DFT results

Q: What does r²SCAN give for the (O_{N}–Ge_{Al}) defect complex in wurtzite AlN (charge 0, Cs symmetry, atom: the defect's O, with 3 Al as neighbours)?
A: The highest local vibrational mode (LVM) frequency with only this atom allowed to move is 632 1/cm, the middle principal Einstein frequency of the atom with the rest of the lattice held fixed is 624 1/cm and the Einstein wavenumber along the softest principal axis (all other atoms fixed) is 398 1/cm.